Calculations on a (001) film of MgZrN2 (about 11 Å thick ({11-20} on the underlying hexagonal axes)) with rev-vdW-DF2 yield an ionization potential of 3.9 eV.
With DFT (r2SCAN), we obtain for the (110) surface plane of CdTe in Pnma, No. 62 (t_film = 7.9 Å) an ionization potential of 5.4 eV. In the lab, CdTe (F-43m) shows an ionisation energy of 5.78 eV ((110) face, photothreshold).
Calculations on the (110) surface plane of Ga2V2O7 in C2/m, No. 12 (t_film = 9.7 Å) with HISS yield an ionization potential of 5.7 eV.
With hybrid DFT (HSE06), we obtain for the (101) surface of LiBiF4 in I41/a (14.3 Å film) an ionization potential of 7.8 eV.
With HSE12, we obtain for a sheet of SbTeBr in P3m1 (1 layer) (remark: doubtful) an ionization potential of 6.9 eV.
Calculations on the (11-20) surface plane of BaCuSb in P6_3/mmc, No. 194 (t_film = 6.8 Å) with DFT (PBEsol) yield an ionization potential of 3.5 eV.
Calculations on the (010) surface of BaCaO2 in Pnma (7.3 Å film) with DFT (PBEsol) yield an ionization potential of 2.8 eV.
Calculations on the (100) surface plane of perovskite InCrO3 (t_film = 10.7 Å) with DFT (r2SCAN) (remark: not the ground state) yield an ionization potential of 5.2 eV.
With rMGGAC, we obtain for the (110) surface plane of KLiMgO2 in C2/m, No. 12 (t_film = 9.5 Å) an ionization potential of 3.6 eV.
With DFT (PBEsol), we obtain for the (010) surface plane of Sr2PbO4-type Cd2SnO4 (t_film = 9.9 Å) an ionization potential of 6.0 eV.
With DFT (r2SCAN), we obtain for the (11-20) surface plane of LiLuSTe in P3m1, No. 156 (t_film = 8.2 Å) an ionization potential of 5.5 eV.
Calculations on a 2D slab of GaSF in Pnnm, No. 58 (4 ML) with PBEsol+D3 yield an ionization potential of 8.4 eV.